Within r2SCAN, Sr$_2$Ga$_2$O$_5$ (strontium gallium oxide) (space group Ima2) is found to have a magnetic moment of 0.00 μB per atom.

Within HSE06, MgBe$_2$S$_3$ (magnesium beryllium sulfide) (space group I$\bar{4}$m2) is found to have a magnetic moment of 0.00 μB per atom.

zircon-type scandium orthophosphate (space group I4$_1$/amd) was studied in r2SCAN, where its shear modulus equals 88 GPa and its Young's modulus equals 226 GPa.

Within r²SCAN+rVV10, Zr$_3$Se$_4$ (zirconium selenide) (space group Cmmm) is found to have a shear modulus of 44 GPa and a Young's modulus of 113 GPa.